First-principles data

With HSE06 on r2SCAN geometries, we obtain for rhodium replacing silicon at the Shockley partial of 30° character in Si (Fd-3m, #227) (Burgers vector 1/6⟨112⟩, line along ⟨110⟩, glide plane (111), core structure: glide set, with its core atoms paired along the line, one defect per 15.4 Å of line) (remark: not checked against measurements) a most stable charge state at the dislocation core with the Fermi level at mid-gap of -1 e, a most stable charge state in the bulk with the Fermi level at mid-gap of 1 e, a Fermi level above the bulk VBM at which the defect at the core changes between charge states 0 and -1 of 0.41 eV, a charge transition level ε(+1/0) in the bulk, relative to the VBM of 0.59 eV and a charge transition level ε(0/-1) in the bulk, relative to the VBM of 0.88 eV.